DFT results

compound & space group & case & functional & result \\
\hline
Cu3Au-type Ni3Mn (111) & - & 4.0 Å thin film & PBEsol & electronic density of states near the Fermi level (within about 0.2 eV) 1.188 states/eV per atom; spin polarisation near the Fermi level -50.73 %; highest spin magnetic moment among all atomic sites 3.476 Bohr magnetons \\
ZrV2CN2 & P3m1 & substitutional S impurity at the N site (next to 3 V and 3 Zr), with 25% sulfur & r²SCAN & electronic density of states near the Fermi level (within about 0.4 eV) 0.637 states/eV per atom \\
MnP-type PtGe (001) & - & 9.1 Å thin film & PBEsol & work function 4.73 eV \\
alpha-quartz GeO2 & P3221 & (0001) surface, 19.0 Å film & MACE-MPA-0+D3(BJ) (machine-learned potential) & surface energy γ 0.81 J m⁻² \\